{"formula": "PbBi", "sg": "P4/mmm", "case": "(110) surface, 15.0 Å film", "xc": "r²SCAN+SOC", "work function [eV]": 3.99}
{"formula": "MoSTe", "sg": "R3m", "case": "sheet, 2 layers", "xc": "SevenNet-l3i5+D3(BJ) (machine-learned potential)", "cleavage energy Ecl [J/m2]": 0.59}
{"formula": "monoclinic GeSn₂S₃Se₃", "sg": "Cm", "case": "freestanding sheet, 1 layer", "xc": "r²SCAN+rVV10", "calculated band-gap energy [eV]": 0.88}
{"formula": "trigonal S", "sg": "P3₂21", "xc": "revPBE+D3(BJ)", "VRH shear modulus G [GPa]": 14.08, "Young's modulus (Voigt–Reuss–Hill average) [GPa]": 35.01, "Poisson's ratio (Hill)": 0.244, "measured": "S (Fddd): Young's modulus 19.4 GPa; S (amorphous, glassy): Poisson's ratio 0.379 (273 K); S (orthorhombic, Fddd): shear modulus 5.3 GPa (single crystal, 298 K, isotropic aggregate value)"}